Q: What does DFT (PBEsol) give for ordered W5Ge0.5Si2.5 [Fmm2]?
A: The electronic DOS in a window of about ±0.4 eV centered on the Fermi energy is 0.559 states/eV per atom.

Q: What does WC give for W8SiCN6 [Fmm2]?
A: The electronic DOS in a window of about ±0.4 eV centered on the Fermi energy is 0.423 states/eV per atom.

Task: estimate the DFT (PBEsol) result for ordered Ta2.5Nb2.5N6 [P321].
Answer: ΔH_f -1.3 eV atom⁻¹

Task: estimate the MACE-MPA-0 (machine-learned potential) result for KAgH2O2 [Pm] (remark: without LO-TO splitting).
Answer: highest phonon wavenumber at q = 0 (without LO–TO splitting) 3644 cm^-1